When Y8C5 [C2/m, #12] is calculated with r2SCAN meta-GGA, the mean Bader charge on yttrium atoms is 1.47 e and the mean Bader charge on carbon atoms is -2.36 e.
When C12H13N2O8V [P-1] is calculated with r2SCAN+rVV10, the mean Bader charge on nitrogen atoms is -1.39 e, the mean Bader charge on hydrogen atoms is 0.32 e, the mean Bader charge on vanadium atoms is 2.21 e, the mean Bader charge on carbon atoms is 0.46 e and the mean Bader charge on oxygen atoms is -1.15 e.